DFT results

[MACE-MPA-0 (machine-learned potential)] TaMoZnPt in Pmmm: compression modulus = 232 GPa
[MACE-MPA-0 (machine-learned potential)] HfZr₃Nb₄N₄ in I4mm: mean atomic volume = 14 Å^3/atom
[HSE06] A15 Nb₃Ir: DOS near EF (about ±0.4 eV) = 0.501 states/eV per atom, largest normal-mode wavenumber at the simulation cell's Brillouin-zone center = 333.4 cm⁻¹
[PBEsol] SrPdTe in P6̄m2: θD from elastic constants = 221.5 K